DFT results

yttrium niobate [P2/c]; PBEsol; hole mass (harmonic mean over directions) 1.716 m_e; shear modulus (Hill average) 69.94 GPa; Young's modulus (Hill average) 183.4 GPa; Poisson's ratio (Hill average) 0.311; longitudinal speed of sound in a polycrystal 6.708 km/s
hexagonal Ti$_{3}$Sn, niobium at the tin position, substitution level 1/6; r2SCAN+SOC; substitution energy 1.87 eV
Nb1 Rb3 S2 Te2 [Fmm2]; r2SCAN+rVV10; volume 37.6 Å³ per atom
Ag1 Co2 S4 [I4$_{1}$/amd], bismuth at the silver position, substitution level 1/4; PBEsol+DMFT; largest lasting moment of a d shell in the paramagnet 0.075 μB; largest instantaneous moment of a d shell 1.304 μB
Fe3 Mn2 Ni3 [P4mm]; HSE06; density of states within about 0.4 eV of the Fermi level 0.312 states/eV per atom; spin polarisation near the Fermi level -37.04 %; largest spin moment on one atom 3.904 μB
C7 Hf4 Nb2 Ti1 [Imm2], vanadium at the niobium position (site 1 of 2), substitution level 1/4; HSE06; density of states within about 0.4 eV of the Fermi level 0.200 states/eV per atom
Ge1 In1 O3 [P$\bar{3}$1m], antimony at the germanium position, substitution level 1/6; HSE06; theoretical widest gap near the Fermi level 1.911 eV; theoretical gap between filled and empty levels 0.000 eV
Al8 N7 P1 [Cm]; LDA; theoretical widest gap near the Fermi level 0.469 eV; theoretical gap between filled and empty levels 0.469 eV
Ge1 Ni3 Pd1 Si3 [R3], gold at the palladium position, substitution level 1/4; r2SCAN+rVV10; density of states within about 0.4 eV of the Fermi level 0.388 states/eV per atom
Ag1 Ba1 F5 [P$\bar{1}$], neutral missing fluorine atom (site 2 of 5), supercell size: 28 atoms; r2SCAN+D3(BJ); net spin moment of the cell 1 μB; largest spin moment on one atom 0.514 μB
La8 P4 S1 Se2 [C2/m]; PBEsol; energy of formation -1.69 eV per atom
Ca1 Cu2 Ge2 Sc1 [P$\bar{3}$m1]; MS2; density of states within about 0.4 eV of the Fermi level 0.360 states/eV per atom
Co4 Hf1 V1 [F$\bar{4}$3m], neutral missing vanadium atom, supercell size: 24 atoms; PBEsol; density of states within about 0.4 eV of the Fermi level 1.462 states/eV per atom; spin polarisation near the Fermi level -19.49 %; largest spin moment on one atom 0.831 μB
Al4 Ta1 Ti1 [Cmcm]; HSE06; theoretical band gap 0.00 eV
Mo2 Ta1 W5 [Pbam], neutral missing tungsten atom (site 1 of 3), supercell size: 32 atoms; r2SCAN; density of states within about 0.4 eV of the Fermi level 0.521 states/eV per atom
Mg2 Ni1 Pd1 [P4/mmm], cadmium at the magnesium position, substitution level 1/16; WC; density of states within about 0.4 eV of the Fermi level 0.379 states/eV per atom
WPt2Ni [I4/mmm], (100) surface, 9.5 Å film; LDA; density of states within about 0.2 eV of the Fermi level 0.744 states/eV per atom
TiFe6Sn6 [P6/mmm]; PBEsol (remark: not the ground state); density of states within about 0.4 eV of the Fermi level 0.861 states/eV per atom; spin polarisation near the Fermi level -22.63 %; largest spin moment on one atom 2.147 μB
(1 1 0) Co1 Pd3 surface [P4/mmm], thickness t = 7.6 Å; PBEsol; density of states within about 0.2 eV of the Fermi level 1.222 states/eV per atom; spin polarisation near the Fermi level -55.58 %; largest spin moment on one atom 2.158 μB
Ir1 Nb1 Ta2 [P4$_{2}$/mmc], neutral tantalum antisite on the iridium site, 32-atom cell, chemical potentials of the pure elements; r2SCAN+SOC; defect formation energy 2.08 eV
CoCu2Al3 [P3m1], (11-20) surface, 5.4 Å film; HSE06; work function 4.20 eV
(1 0 0) C1 P1 Zr3 surface [Cmcm], thickness t = 6.9 Å; vdW-DF3-opt2; density of states within about 0.2 eV of the Fermi level 0.848 states/eV per atom
(1 0 0) orthorhombic perovskite bismuth indate surface [Pna2$_{1}$], thickness t = 8.9 Å; HSE06; electron affinity 3.20 eV
Sn4GeSe10 [P-3m1], In substituting for Sn (site 2 of 2), 1 in 12; rVV10 (remark: doubtful: it relaxed to a cell whose proportions differ from the given one's by over 8%); density of states within about 0.4 eV of the Fermi level 0.431 states/eV per atom
Cu1 In1 O3 [R3m]; PBEsol; volume 11.3 Å³ per atom
Al3 Cu1 Rh2 [P2/m]; PBEsol; volume 13.1 Å³ per atom
MgMn2Pd5 [C2/m], Cd substituting for Pd (next to 2 Mg, 4 Mn and 6 Pd), 1 in 20; LDA (remark: doubtful: it includes the strain energy of another functional's geometry); substitution energy 0.44 eV
Al1 In1 S4 Sr1 [P4/nbm]; HISS; bulk modulus 37 GPa
Mo1 Ni2 Si2 [P4/mbm], antimony at the silicon position, substitution level 1/12; HISS; density of states within about 0.4 eV of the Fermi level 0.159 states/eV per atom
Co2 Sc5 Te1 [Fmmm], neutral scandium antisite on the cobalt site, supercell size: 32 atoms; HSE06; density of states within about 0.4 eV of the Fermi level 0.571 states/eV per atom
CdIn2S2Se2 [C2], Te substituting for S, 1 in 10; PBEsol; substitution energy 0.59 eV
(11$\bar{2}$0) C1 N3 Ta2 V2 surface [P3m1], thickness t = 6.2 Å; HSE06; work function 4.12 eV